Computed values

the reaction Si(OH)$_3$-OSn(OH)$_3$ + H$_3$PO$_4$ (aqueous Si–O cleavage, Sn silicate cluster model) (3 further explicit waters, etchant at 1 mol/L, associative path) was studied in ωB97M-V/SMD//B3LYP-D4 (remark: this method missed its lab check; includes the metal's uptake of water; the metal may hold too few waters; forms with a further bridge, which can be much lower, were left out), where its ΔG(separated reactants → adduct Int4) at 25 °C equals 2.1 kJ/mol.